LAK on r²SCAN geometries predicts that a Zn atom (bonded to 4 O; to 5 O without the defect; 2.48 Å from the defect) at an O vacancy (charge +2; the missing O was bonded to 1 In and 3 Zn; nearest metals In at 1.6 Å, Zn at 2.5 Å, Zn at 2.5 Å, Zn at 2.7 Å and Ga at 3.0 Å) in amorphous 1:1:4 indium-gallium-zinc oxide (remark: such values missed their lab check; a learned potential made the glass) has a C_Q(⁶⁷Zn) of 40.7 MHz.
B2GP-PLYP-D3(BJ)//ωB97X-D3(BJ) predicts that the gas-phase dissociation GaMe(NMe2)2 → Ga(NMe2)2 + CH3 (remark: not checked against measurements) has a BDE at 0 K of 3.23 eV.
HSE06 on r²SCAN+rVV10 geometries gives polar orthorhombic HfO2 with Zr substituting for 50% of the cations (fully relaxed, one Hf16Zr16O64 SQS, uniform shift-across (SA) switching path through Pbcm, O passing through the cation planes) (remark: not checked against measurements) an energy barrier for polarization reversal of 181.5 meV per formula unit.
HISS gives a rhodium-on-hafnium substitution (Rh_Hf) in monoclinic hafnium dioxide (total magnetization (μB): 1 for q = -4, 0 for q = -5) (remark: one charge is never the lowest (negative U); this method missed its lab check) a (-5/-4) level relative to the valence band maximum of 5.99 eV and a (-5/-4) level's depth below the conduction band minimum of 0.59 eV.
RPBE//rev-vdW-DF2 gives HN(CH3)2 adsorbed on θ-CuAl2(001) with Al termination (remark: the same calculation in rev-vdW-DF2 missed its lab check on binding energies) a ΔG_ads (harmonic approximation, 200 °C, 10 Pa) of 0.74 eV, a ΔG_ads (harmonic approximation, 300 °C, 10 Pa) of 0.99 eV and a ΔG_ads (harmonic approximation, 400 °C, 10 Pa) of 1.24 eV.
r²SCAN + Boltzmann transport with a constant mean free path predicts that hexagonal Ga2Y (P6/mmm) (crystal structure from r2SCAN) (remark: this method missed its lab check; the lattice has imaginary phonons at 295 K in one or more functionals) has a 1/(e·abs(mean RH)) at 295 K of 8.65 ×10²² cm⁻³ and a μH/λ at 295 K (mean free path λ in nm) of 0.460 cm² V⁻¹ s⁻¹.
DFT-HSE06 gives N_O in amorphous In-Ga-Zn-O (In:Ga:Zn = 4:1:1) (O site, original bond lengths Ga–O 2.00 Å, Zn–O 2.07 Å, In–O 2.27 and 2.30 Å) (remark: a learned potential made the glass; not checked against measurements, and a related check on crystals missed; the RPA puts such levels lower in energy; one site in one model) a (-1/+1) level's depth below the conduction band minimum of 0.21 eV.
RPBE + Boltzmann transport predicts that L12 Ir3Zr (Pm-3m) (remark: the same calculation in r2SCAN missed its lab check) has an EMFP at 295 K (ρλ product / phonon-limited resistivity) of 7.48 nm and a current-weighted electron MFP at 295 K of 9.70 nm.